Na₃NpO₄ (Fmmm, #69), F_O (site 2 of 3), substituted fraction x = 1/16 by r2SCAN (remark: doubtful: it includes the strain energy of another functional's geometry) -> ΔE_sub -0.59 eV
NiCu2Al2 (R-3m), Co substituting for Ni, 1 in 7 by r2SCAN -> ΔE_sub 0.10 eV
Li₃PS₄ (Pmn2₁, #31), I_S (site 2 of 3), substituted fraction x = 1/16 by r2SCAN -> ΔE_sub 1.30 eV
Gd₃CI₃ (P2₁/m, #11), Zr_Gd (3-fold site), substituted fraction x = 1/12 by PBEsol -> ΔE_sub 0.36 eV
CsCl-type RuAl, Pb_Ru, substituted fraction x = 1/16 by PBEsol -> ΔE_sub 2.23 eV
Sc₆RhAs₂ (P31m, #157), Ti_Sc (12-fold site), substituted fraction x = 1/18 by AM05 (remark: doubtful: it includes the strain energy of another functional's geometry) -> ΔE_sub 0.19 eV
cubic diamond (C), Cl_C, substituted fraction x = 1/54 by WC (remark: doubtful: it includes the strain energy of another functional's geometry) -> ΔE_sub 14.59 eV
Fe₃IrSi₄ (R3, #146), Al_Si (next to 6 Fe, 1 Ir and 6 Si), substituted fraction x = 1/16 by r2SCAN+rVV10 (remark: doubtful: the cells may differ in a second way, such as a distortion that only some of them made, so their differences needn't come from the stated change) -> ΔE_sub -0.08 eV
CdZn₃S₃Se (Pma2, #28), In_Cd, substituted fraction x = 1/4 by TM (remark: doubtful: it includes the strain energy of another functional's geometry) -> ΔE_sub 1.31 eV
tetragonal LaVO₄, In_V, substituted fraction x = 1/6 by PBEsol -> ΔE_sub 9.23 eV
ζ′-Au₅Sn, In_Sn, substituted fraction x = 1/4 by MACE-MPA-0 (machine-learned potential) -> ΔE_sub -0.31 eV
Y₄Pd₃Cu (Pmm2, #25), La_Y (next to 7 Pd), substituted fraction x = 1/16 by PET-OMat-S (machine-learned potential) -> ΔE_sub 0.24 eV
HfTiGe (P31m), Zr substituting for Hf, 1 in 9 by r2SCAN+SOC (remark: doubtful: it includes the strain energy of another functional's geometry) -> ΔE_sub -0.23 eV
MoP (P6̄m2, #187), Zn_Mo, substituted fraction x = 1/27 by vdW-DF-cx (remark: doubtful: it includes the strain energy of another functional's geometry) -> ΔE_sub 3.00 eV
stannite Cu₂CdGeTe₄, Zn_Cu, substituted fraction x = 1/8 by r2SCAN -> ΔE_sub -0.14 eV
Ra₂CaBi₂ (Cc, #9), Rb_Ra (5-fold site), substituted fraction x = 1/12 by r2SCAN -> ΔE_sub 1.74 eV
Sc₂GaAl₃N₆ (P4mm, #99), In_Al (site 3 of 3), substituted fraction x = 1/12 by HSE06 -> ΔE_sub 3.51 eV
rock-salt InN, Cd_In, substituted fraction x = 1/16 by r2SCAN -> ΔE_sub 1.57 eV
BaMg₂Ge₂ (I4/mmm, #139), Pb_Mg, substituted fraction x = 1/10 by optB88-vdW -> ΔE_sub 1.01 eV
LiCdBO3 (P-6), Ga substituting for Cd, 1 in 6 by PET-OMat-S (machine-learned potential) -> ΔE_sub -0.01 eV
V₄InC₂Sb (P6̄m2, #187), W_V (site 2 of 2), substituted fraction x = 1/16 by HSE06 -> ΔE_sub 1.20 eV
Nb₃Mn₂Ru (P4/mmm, #123), Hf_Nb (next to 8 Mn and 6 Nb), substituted fraction x = 1/12 by PET-OMAD-S (machine-learned potential) -> ΔE_sub -0.50 eV
CdZn₃S₂Se₂ (P4̄m2, #115), Te_S, substituted fraction x = 1/8 by HSE06 -> ΔE_sub 0.83 eV
Ag₅Cu (P3̄m1, #164), Pt_Cu, substituted fraction x = 1/4 by r2SCAN -> ΔE_sub -0.56 eV